First-principles data

DFT-PBEsol gives Tl substituting for Hg in MnHg2S3 [I-4m2] (1 in 8) an energy of substitution of 0.36 eV.

PW91 predicts that Al2AsGaInP3 [Cm, #8] has a calculated E_gap of 1.13 eV.

rev-vdW-DF2 predicts that an atomically thin sheet of Bi2Sb2SeTe5 [Pm, #6] (2 monolayers) (remark: doubtful) has a CBM depth below vacuum of 4.56 eV.

DFT (r2SCAN) predicts that the (10-10) surface of RuAl2 intermetallic [P-3m1, #164] (4.9-Å-thick slab) has an E_vac − EF of 4.47 eV.